DFT (r2SCAN) gives PbTiF6 (Fm-3m) (under uniaxial strain of +3% in the [001] direction, other dimensions fixed) a static dielectric constant of 19.4.